| Crystal | Symmetry | System | Method | Remark | Top optical phonon [cm⁻¹] |
|---|---|---|---|---|---|
| C₂H₇N₃O₂ | P1̄ | under an applied pressure of 1 GPa | HSE06+D3(BJ) | without LO-TO splitting | 3335 |
| CBr3F | Pnma | at 1.5 GPa | PET-OMAD-S+D3(BJ) (machine-learned potential) | without LO-TO splitting | 1043 |
| LaRbS₂ | R3̄m | - | DFT-PBEsol | without LO-TO splitting | 238 |
| Hf₃N₄Zr | Cmmm | - | MACE-MPA-0 (machine-learned potential) | without LO-TO splitting | 492 |